Formula  Space group  Functional  Remark  Formation energy [eV atom⁻¹]
Ga2CuPd3  #72  MACE-MPA-0 (machine-learned potential)  -  -0.5
Mg6Y4Si3Ge  #1  SevenNet-l3i5 (machine-learned potential)  -  -0.5
Al3CuCo3  #160  DFT (PBEsol)  doubtful  -0.1
Zn2Pt2Ru5Cu  #5  r²SCAN+SOC  doubtful: it includes the strain energy of another functional's geometry  0.1
PtGeSb  #14  r2SCAN meta-GGA  -  -0.5
GaCuZr  #187  HSE06 hybrid DFT  doubtful: it includes the strain energy of another functional's geometry  -0.5
In3FeIr4O14  R-3m  r2SCAN meta-GGA  doubtful  -1.2
PdSrP  #109  MS1  doubtful: it includes the strain energy of another functional's geometry  -1.0
Al2ZnNiIr2Zr3  #38  r2SCAN meta-GGA  -  -0.8
Au6Rb4Cs2SbAs3  #6  DFT-LDA  doubtful: it includes the strain energy of another functional's geometry  -0.5
BaPb2C2O6F2  R-3m  HSE06 hybrid DFT  doubtful: it includes the strain energy of another functional's geometry  -2.0
Zr3Pb2O8  #12  HSE06 hybrid DFT  -  -2.7
cation-ordered rocksalt NbLi3O4  -  r2SCAN meta-GGA  -  -2.6
MgHgZn2Te3Se  P1  r2SCAN meta-GGA  -  -0.6
Al4GaAs3Sb2  #119  r²SCAN-L  doubtful: it includes the strain energy of another functional's geometry  -0.4
Au2Cu  I4/mmm  HSE06 hybrid DFT  doubtful: it includes the strain energy of another functional's geometry  -0.1